DFT results

AgBiTe2 (space group R-3m) was studied in DFT-r2SCAN, where its K0 equals 51 GPa.
Within DFT-r2SCAN, CsPt4Ge4 (space group I4/m) is found to have an enthalpy of formation of -0.47 eV per atom.
K2ZrO3 (space group Pnma) was studied in r²SCAN+rVV10, where its shear elastic modulus equals 26 GPa and its modulus of elasticity in tension equals 67 GPa.
Within RPBE, the DyRu2B(0 0 1) surface (space group Pnma) (remark: on (001), next to B, Dy and Ru) is found to have a RPBE energy of N2 fragments coadsorbed on neighboring sites of -1.83 eV.
the Sc3VO6(21-34) surface (space group R-3) was studied in HSE06, as a correction to r²SCAN+rVV10 (remark: about 0.5 eV more on a face of like energy), where its HSE06-calculated ionization energy (IE) equals 4.62 eV and its depth of the HSE06 conduction band edge below the vacuum level at the most stable surface equals 1.70 eV.
Within DFT-r2SCAN, IrSi7O16 (space group C2) (remark: without LO-TO splitting) is found to have a highest Γ-point phonon frequency of 1243 1/cm.
Within DFT-r2SCAN, the Y3Pd5(11-21) surface (space group P-62m) (remark: on the first side of (11−21), C next to Y, H to Pd and Y) is found to have an Ea(CH4* dissociation, r2SCAN) of 0.97 eV, a r2SCAN activation energy for CH4 dissociation from the gas phase of 0.761 eV, an EFS(CH4 dissociation, adjacent fragments, r²SCAN) of -0.17 eV and a r²SCAN transition state energy for dissociative chemisorption of CH4 of 0.76 eV.
NbBS (space group R-3m) was studied in r²SCAN+rVV10, where its K0 equals 83 GPa.
Within a search for hops corrected in HSE06 (with a learned potential, which alone relaxed some or all structures), CdZnSn2As4 (space group I-4) (ion: Zn, by: interstitial, directions: 1) (remark: here with no correction for the supercell's size) is found to have a HSE06 diffusion barrier for interstitial zinc along the most favourable path of 0.58 eV.
Li18Ta17ReO36 (space group Amm2) was studied in DFT-r2SCAN (remark: the magnetic order is undecided), where its maximum local magnetic moment equals 0.76 μB, its magnetic polarization J equals 0.03 T and its energy gain of the FM state over the most stable alternative spin configuration equals 0.0 meV per magnetic atom.
Within r²SCAN, from the Fermi surface, YCu2Si2 (space group I4/mmm) is found to have an average unscreened plasma frequency of 4.98 eV.
Hf3TaGa2 (space group Fmm2) (ion: N, by: interstitial, directions: 1) was studied in r²SCAN (on a learned potential's structures, which DFT didn't relax again where its forces were small, with any size correction from that potential's own relaxations), where its nitrogen interstitial migration energy along the most favorable pathway equals 0.85 eV.
Within r²SCAN+rVV10, the neutral v_Pb defect in CaPb3Te4 (space group R-3m) (Pb-rich growth conditions) is found to have a formation energy E_f of 1.86 eV.
HfNb3Ga2C2 (space group P3m1) was studied in r²SCAN+rVV10, where its enthalpy of formation equals -0.69 eV per atom.
the Ba4SrHf5O15(11-20) surface (space group R-3m) was studied in DFT-r2SCAN, where its surface energy σ equals 1.56 J/m2.
Ba3SbI3 (space group I4132) was studied in r²SCAN+rVV10, where its shear elastic modulus equals 8 GPa and its modulus of elasticity in tension equals 21 GPa.